Simulation summary

Calculations on the Pt-Rh compound Pt3Rh (Pm-3m) (at the lattice parameters of Mn3Rh) with rSCAN yield a DOS near EF (about ±0.2 eV) of 1.112 states/eV per atom and a mean magnitude of the group velocity on the Fermi surface of 5.430 10⁵ m/s. With DFT (LDA), we obtain for YNiSi (P4/nmm) a DOS near EF (about ±0.2 eV) of 0.906 states/eV per atom. Calculations on Ta4SiC2As (P-6m2) with HISS+SOC yield a DOS near EF (about ±0.2 eV) of 0.172 states/eV per atom. Calculations on the Mg-Ti-Sn compound MgTi2Sn (P4/mmm) with DFT-r2SCAN yield a DOS near EF (about ±0.2 eV) of 0.907 states/eV per atom, a mean magnitude of the group velocity on the Fermi surface of 3.355 10⁵ m/s, a direction-averaged ωp of 4.200 eV, an unscreened plasma energy in the basal plane of 4.495 eV, an unscreened plasma frequency along c of 3.536 eV and a direction-averaged resistivity scaling figure of merit (ρ0λ) of 10.95 10⁻¹⁶ Ω m². With DFT-r2SCAN, we obtain for the Mg-Ni compound MgNi (P4/mmm) a DOS near EF (about ±0.2 eV) of 0.367 states/eV per atom and a mean magnitude of the group velocity on the Fermi surface of 5.869 10⁵ m/s. Calculations on Zr2P2O (C2/m) ((100) biaxial strain, ε = -2%) with vdW-DF-cx (remark: doubtful: the result may owe much to the strain of another method's geometry) yield a DOS near EF (about ±0.2 eV) of 0.173 states/eV per atom. Calculations on the Cr-Fe-Co-Pb compound CrFeCoPb (F-43m) (at the lattice parameters of CrFeCoGe) with DFT-PBEsol yield a DOS near EF (about ±0.2 eV) of 0.716 states/eV per atom, a mean magnitude of the group velocity on the Fermi surface of 1.682 10⁵ m/s, a spin polarisation near the Fermi level of 90.07 % and a largest single-site spin moment (m_max) of 1.732 Bohr magnetons. With r2SCAN+rVV10, we obtain for Al5N2As2Sb (R3m) (remark: doubtful) a DOS near EF (about ±0.2 eV) of 0.175 states/eV per atom. With DFT-PBEsol, we obtain for the yttrium indium sulfide Y3InS (Pm-3m) a DOS near EF (about ±0.2 eV) of 0.470 states/eV per atom, an arithmetic mean of the Voigt and Reuss shear moduli of 41.48 GPa, a VRH-averaged elastic modulus E of 104.3 GPa, a stiffness matrix element C11 of 181.5 GPa, a stiffness matrix element C12 of 17.00 GPa and a stiffness matrix element C44 of 25.24 GPa. Calculations on WPtNi (I4mm) with HSEsol yield a DOS near EF (about ±0.2 eV) of 0.562 states/eV per atom and a mean magnitude of the group velocity on the Fermi surface of 5.855 10⁵ m/s. Calculations on V2Mn (I4/mmm) (-1% biaxial strain in the (110) plane) with DFT (LDA) yield a DOS near EF (about ±0.2 eV) of 0.466 states/eV per atom, a mean magnitude of the group velocity on the Fermi surface of 5.573 10⁵ m/s, an E_strain of 2.784 meV/atom and a half-trace of the in-plane stress tensor (compression negative) of -4.033 GPa. Calculations on CaAlSi (P4/nmm) with DFT-HSE06 yield a DOS near EF (about ±0.2 eV) of 0.551 states/eV per atom. Calculations on the Ta-Zr compound Ta2Zr5 (I4/mmm) with DFT-PBEsol yield a DOS near EF (about ±0.2 eV) of 1.443 states/eV per atom, an arithmetic mean of the Voigt and Reuss shear moduli of 33.63 GPa, a VRH-averaged elastic modulus E of 91.48 GPa, a stiffness matrix element C11 of 159.7 GPa, a stiffness matrix element C12 of 89.75 GPa and a stiffness matrix element C13 of 95.35 GPa. With HISS+SOC, we obtain for the copper germanide Cu7Ge (Fm-3m) (applied [110]–[001] shear of +2.25%) a DOS near EF (about ±0.2 eV) of 0.220 states/eV per atom, an E_strain of 1.625 meV/atom and a shearing stress of 1.888 GPa. With DFT-HSE06, we obtain for BaTiMnP2O (Pmmm) (on the lattice of BaTiMnAs2O) a DOS near EF (about ±0.2 eV) of 0.152 states/eV per atom, a spin polarisation near the Fermi level of 19.80 % and a largest single-site spin moment (m_max) of 4.071 Bohr magnetons. With HSE12s, we obtain for the Mg-Pt-Ag compound Mg2PtAg (Fm-3m) a DOS near EF (about ±0.2 eV) of 0.273 states/eV per atom and a mean magnitude of the group velocity on the Fermi surface of 12.31 10⁵ m/s. Calculations on TaCoNiCu (Pmmm) (on the lattice of TaRuNiCu) with DFT-HSE06 yield a DOS near EF (about ±0.2 eV) of 0.610 states/eV per atom, a spin polarisation near the Fermi level of 34.71 % and a largest single-site spin moment (m_max) of 1.825 Bohr magnetons. With DFT-HSE06, we obtain for V6WSn (Pm-3) a DOS near EF (about ±0.2 eV) of 0.580 states/eV per atom, an arithmetic mean of the Voigt and Reuss shear moduli of 84.87 GPa, a VRH-averaged elastic modulus E of 223.8 GPa, a stiffness matrix element C11 of 334.3 GPa, a stiffness matrix element C12 of 140.7 GPa and a stiffness matrix element C44 of 77.72 GPa. With DFT-HSE06, we obtain for the Pb-Bi compound Pb4Bi (P-3m1) a DOS near EF (about ±0.2 eV) of 0.524 states/eV per atom. Calculations on the Ti-Ta-Ag-Al compound Ti4TaAg3Al2 (P4mm) with SCAN yield a DOS near EF (about ±0.2 eV) of 0.963 states/eV per atom. Calculations on the niobium oxide NbO (Pm-3m) ((110) biaxial strain, ε = +3%) with DFT-HSE06 yield a DOS near EF (about ±0.2 eV) of 0.241 states/eV per atom, an E_strain of 34.72 meV/atom and a half-trace of the in-plane stress tensor (compression negative) of 14.37 GPa. Calculations on CaLaCu2As2 (P-3m1) (on the lattice of CaLaPd2As2) with r2SCAN+rVV10 yield a DOS near EF (about ±0.2 eV) of 0.311 states/eV per atom. Calculations on the Pd-Tl compound Pd2Tl3 (P-3m1) ((10-10) biaxial strain, ε = -2.4%) with DFT-PBEsol yield a DOS near EF (about ±0.2 eV) of 0.278 states/eV per atom, an E_strain of 9.921 meV/atom and a half-trace of the in-plane stress tensor (compression negative) of -2.966 GPa. Calculations on Hf2VSe4Te2 (P3m1) with rVV10+SOC yield a DOS near EF (about ±0.2 eV) of 0.433 states/eV per atom, a largest single-site spin moment (m_max) of 1.399 Bohr magnetons and a largest magnitude of the atomic orbital moment μL of 0.034 Bohr magnetons.